BaSrTi2O6 (space group I4mm), V substituting for Ti, 1 in 6
functional: GGA-PBEsol
substitution energy: 2.25 eV

HfTiSiGe (space group P1), neutral Ge vacancy (next to 3 Hf, 2 Si and 4 Ti), 32-atom cell, from the pure elements
functional: GGA-PBE
remark: doubtful: it includes the strain energy of another functional's geometry
formation energy: 1.95 eV

heazlewoodite (Ni3S2), (0001) slab, 4.7 Å thick film
functional: r²SCAN
remark: doubtful: it includes the strain energy of another functional's geometry
surface energy: 1.42 J/m2

YSc2N3 (space group Immm), (001) slab, 19.5 Å thick film
functional: GGA-PBE
theoretical band gap: 0.00 eV

ε-InSe (space group P-6m2), sheet, 1 layer
functional: PBE+D3(BJ)
mean distance to the nearest neighbour: 2.660 Å
height between the outermost atoms: 5.389 Å
lattice constant a: 4.021 Å

zinc-blende Si0.5Ge0.5, (110) slab, H-terminated 11.9 Å slab
functional: HSE
theoretical band gap: 1.72 eV
experiment: Si0.5Ge0.5 (alloy, amorphous): optical gap = 1.43 eV (film, hydrogenated a-Si,Ge:H, about 50 at.% Ge, magnetron sputtered, Tauc plot)

CaWO4 (space group I4_1/a), (001) slab, 11.5 Å thick film
functional: GGA-PBEsol
electron affinity: 3.62 eV

cubic Y2O3 (space group Ia-3), neutral Y-site vacancy (site 1 of 2), 40-atom host supercell, Y-rich regime
functional: GGA-PBEsol
formation energy: 14.19 eV

YRh2Si2 (space group I4/mmm), substitutional Pt on the Rh site, substituted fraction x = 1/10
functional: r²SCAN
substitution energy: 0.17 eV

InAuSb2 (space group R3m), substitutional Sn on the In site, substituted fraction x = 1/7
functional: LAK
density of states within about 0.4 eV of the Fermi level: 0.577 states/eV per atom

Ta3Mo3N4 (space group P4mm)
functional: GGA-PBE
density of states within about 0.4 eV of the Fermi level: 0.334 states/eV per atom

chalcopyrite BeSnAs2 (space group I-42d), substitutional Ge on the Sn site, substituted fraction x = 1/8
functional: revPBE
substitution energy: 0.15 eV

Ag2CuAl2, (001) thin film, ~9 Å thick ({110} of the parent tetragonal lattice), outermost Ag replaced by Au
functional: GGA-PBE
mean distance to the nearest neighbour: 2.571 Å
height between the outermost atoms: 7.476 Å
distance from a replaced site to the nearest atom of the rest of the film: 2.553 Å

BaPtP (space group P213), Te substituting for P, 25% Te
functional: RPBE
density of states within about 0.4 eV of the Fermi level: 0.443 states/eV per atom

wurtzite AlN (space group P6_3mc)
functional: MACE-MPA-0 (machine-learned potential)
shear modulus (Hill average): 107.4 GPa
Young's modulus (Hill average): 267.7 GPa
elastic constant C11: 360.6 GPa
elastic constant C12: 132.9 GPa
elastic constant C13: 90.23 GPa
elastic constant C33: 262.2 GPa
experiment: shear modulus = 130 GPa, Young's modulus = 310 GPa (ceramic, 99.8% pure), C11 = 410 GPa (wurtzite, 300 K), C12 = 148.5 GPa (single crystal, ultrasonic pulse-echo), C13 = 99 GPa (wurtzite, 298 K), C33 = 390 GPa

CdMnO2 (space group C2/m)
functional: LDA
theoretical gap between filled and empty levels: 0.000 eV

LaLu3Zr4O14 (space group R-3m)
functional: GGA-PBEsol
shear modulus (Hill average): 90.86 GPa
Young's modulus (Hill average): 232.5 GPa
highest zone-centre vibration of the computed cell: 770.9 cm⁻¹

Ga3P2As (space group P3m1), (11-20) surface, 5.8 Å film
functional: HSE06@PBE
theoretical smallest direct gap: 1.242 eV

β-MoSi2, (0001) slab, 8.8 Å thick film
functional: LDA
work function: 4.65 eV
experiment: MoSi2 (I4/mmm): work function = 4.73 eV

PtCuAl4 (space group R-3m), neutral interstitial C atom, 24-atom host supercell, chemical potentials taken from the elemental phases
functional: PET-OMat-S (machine-learned potential)
formation energy: 2.31 eV

InAl6P7 (space group Cm)
functional: LDA
theoretical widest gap near the Fermi level: 0.925 eV
theoretical gap between filled and empty levels: 0.925 eV

Cu2Sb, (001) thin film, thickness t ≈ 12 Å
functional: optB88-vdW
density of states within about 0.2 eV of the Fermi level: 0.388 states/eV per atom

NaNbO3 (space group R3c)
functional: HSE06@PBE
theoretical band gap: 4.70 eV
experiment: NaNbO3 (Pbcm): band gap = 3.4 eV (photoconductivity)

Zn6TeS2Se3 (space group C2), (100) slab, 6.0 Å thick film
functional: RPBE
theoretical smallest direct gap: 1.846 eV